* C14H11ClN2O4S (P21, no. 4): r2SCAN+rVV10 n-type DOS effective mass 3.3 m₀, effective density of states in the conduction band at 300 K 1.5e+20 per cm³, gap to the next-higher conduction band 0.20 eV, effective mass of a hole (m*h) 7.6 m₀, effective hole mass for density of states calculations 7.5 m₀, 300 K effective density of valence-band states NV 5.1e+20 per cm³
* UOs3B2 (P6/mmm, no. 191): r2SCAN calculated band gap including spin-orbit coupling 0.00 eV